## tetragonal intermetallic Ru<sub>4</sub>Ir<sub>5</sub> (I4/mmm, no. 139), (1 1 0) surface, film 11.4 angstroms in thickness
DFT-r2SCAN results
surface energy: 3.49 J/m²

## trigonal platinum ditelluride (PtTe<sub>2</sub>) (P-3m1, no. 164), Ge substitutional on Pt, sublattice concentration 1/9
DFT-PBEsol results
density of states within about 0.4 eV of the Fermi level: 0.381 states/eV per atom

## L21 MgNi<sub>2</sub>Sb, (1 1 0) surface, film 6.5 angstroms in thickness
DFT (LDA) results
work function: 4.36 eV

## tetragonal intermetallic CrIr<sub>6</sub>Pd (P4/mmm, no. 123)
DFT-PBEsol results
density of states within about 0.4 eV of the Fermi level: 0.967 states/eV per atom
spin polarisation near the Fermi level: 5.46 %
largest spin moment on one atom: 0.646 μB

## Ta4WMo5 (P4/mmm)
DFT-PBEsol results
density of states within about 0.2 eV of the Fermi level: 0.531 states/eV per atom
shear modulus (Hill average): 105.3 GPa
Young's modulus (Hill average): 278.1 GPa
elastic constant C11: 449.7 GPa
elastic constant C12: 161.0 GPa
elastic constant C13: 164.4 GPa

## tetragonal ordered Ti<sub>2</sub>Mo<sub>0.5</sub>W<sub>0.5</sub>Cr<sub>3</sub> (I4/mmm, no. 139)
DFT-PBEsol results
density of states within about 0.4 eV of the Fermi level: 1.291 states/eV per atom
highest zone-centre vibration of the computed cell: 292.6 cm⁻¹
energy of mixing from Ti2WCr3 and Ti2MoCr3 in the P4/mmm structure: 0.723 meV/atom

## Zn3S2Se (P-4m2)
DD-RSH-CAM results
theoretical widest gap near the Fermi level: 3.455 eV
theoretical gap between filled and empty levels: 3.455 eV

## tetragonal intermetallic MoNi<sub>2</sub>Cu (P4/mmm, no. 123)
DFT (LDA) results
remark: doubtful: it includes the strain energy of another functional's geometry
formation energy: 0.00 eV per atom